DFT results

Q: What does SevenNet-0 (machine-learned potential) give for trigonal NOSbTh2 in P3m1, no. 156?
A: The E_f is -2.17 eV atom⁻¹.

Q: What does rSCAN give for cubic YZn4Zr in F-43m, no. 216 (remark: doubtful: it includes the strain energy of another functional's geometry)?
A: The E_f is -0.30 eV atom⁻¹.

Q: What does r2SCAN+SOC give for rhombohedral Al3Ga2P2Sb3 in R3m, no. 160?
A: The E_f is -0.34 eV atom⁻¹.

Q: What does RPA@r2SCAN give for trigonal NbTaTi in P3m1, no. 156 (remark: doubtful: it includes the strain energy of another functional's geometry)?
A: The E_f is 0.05 eV atom⁻¹.

Task: estimate the PET-OMAD-S (machine-learned potential) result for tetragonal AgAuMgY in I4/mmm, no. 139.
Answer: E_f -0.52 eV atom⁻¹

Q: What does HSE give for orthorhombic AlNb in Cmmm, no. 65 (remark: doubtful: it includes the strain energy of another functional's geometry)?
A: The E_f is -0.38 eV atom⁻¹.

Q: What does BEEF-vdW give for orthorhombic MgPtSc in Cmcm, no. 63?
A: The E_f is -0.86 eV atom⁻¹.

Task: estimate the PET-OMat-S (machine-learned potential) result for Zn2AgB in R3m.
Answer: E_f 0.48 eV atom⁻¹

Task: estimate the DFT-LDA result for cubic CuInScY in F-43m, no. 216 (remark: doubtful: it includes the strain energy of another functional's geometry).
Answer: E_f -0.31 eV atom⁻¹

Q: What does GGA-PBEsol give for monoclinic Cs3Fr2H6Rb in Cm, no. 8?
A: The E_f is -0.17 eV atom⁻¹.

Q: What does r²SCAN give for tetragonal indium niobate in I41md, no. 109?
A: The E_f is -2.44 eV atom⁻¹.

Task: estimate the RPA@r2SCAN result for tetragonal B2C2Ca in I4/mcm, no. 140.
Answer: E_f -0.41 eV atom⁻¹

Q: What does r2SCAN+D3(BJ)-ATM give for triclinic ClI5InNa3 in P1, no. 1?
A: The E_f is -1.40 eV atom⁻¹.

Q: What does TM give for tetragonal CHf2N in I41/amd, no. 141?
A: The E_f is -1.56 eV atom⁻¹.

Task: estimate the r2SCAN+SOC result for tetragonal PdRh3Y4 in P4/mmm, no. 123.
Answer: E_f -0.89 eV atom⁻¹

Task: estimate the HSE result for C40 NbSi2 in P6222.
Answer: E_f -0.63 eV atom⁻¹
As measured, it has a formation enthalpy of -138 kJ/mol (298 K).

Q: What does r²SCAN give for rhombohedral AgF6Tc in R-3, no. 148?
A: The E_f is -1.95 eV atom⁻¹.

Task: estimate the DFT-LDA result for rhombohedral Ga2MgPt2Zn2 in R-3m, no. 166 (remark: doubtful: it includes the strain energy of another functional's geometry).
Answer: E_f -0.53 eV atom⁻¹

Q: What does PET-OMat-S (machine-learned potential) give for PtNi4Al5 in P4/mmm?
A: The E_f is -0.71 eV atom⁻¹.

Task: estimate the GGA-PBEsol result for monoclinic Cs2F6KNa3 in C2, no. 5.
Answer: E_f -2.65 eV atom⁻¹

Q: What does SevenNet-l3i5 (machine-learned potential) give for rhombohedral As4GaIn4Sb in R3m, no. 160?
A: The E_f is -0.20 eV atom⁻¹.

Q: What does GGA-PBEsol give for W2Ti4C5Si in P3m1?
A: The E_f is -0.27 eV atom⁻¹.

Q: What does GGA-PBEsol give for tetragonal Al2CuSe4 in I-42m, no. 121?
A: The E_f is -0.59 eV atom⁻¹.

Q: What does SevenNet-l3i5 (machine-learned potential) give for hexagonal AsCaRh in P-6m2, no. 187?
A: The E_f is -0.85 eV atom⁻¹.

Task: estimate the HSE result for cubic Ba2CdH6 in Fm-3m, no. 225.
Answer: E_f -0.33 eV atom⁻¹

Task: estimate the MS-B86bl result for orthorhombic AgAlCoNi in Pmm2, no. 25.
Answer: E_f -0.03 eV atom⁻¹

Q: What does GGA-PBEsol give for tetragonal CaGa2PdSn in I4mm, no. 107?
A: The E_f is -0.58 eV atom⁻¹.

Q: What does PET-OMat-S (machine-learned potential) give for rhombohedral Br6TiY in R3, no. 146 (remark: doubtful: it includes the strain energy of another functional's geometry)?
A: The E_f is -1.70 eV atom⁻¹.

Task: estimate the WC result for KAgH3 in I4/mmm (remark: doubtful: it includes the strain energy of another functional's geometry).
Answer: E_f -0.04 eV atom⁻¹

Task: estimate the r²SCAN result for orthorhombic GeSi5 in Imm2, no. 44.
Answer: E_f 0.01 eV atom⁻¹

Q: What does WC give for tetragonal CuMgZr2 in P4mm, no. 99?
A: The E_f is -0.08 eV atom⁻¹.

Task: estimate the GGA-PBEsol result for orthorhombic HfN4TaTi2 in Pmmm, no. 47.
Answer: E_f -1.70 eV atom⁻¹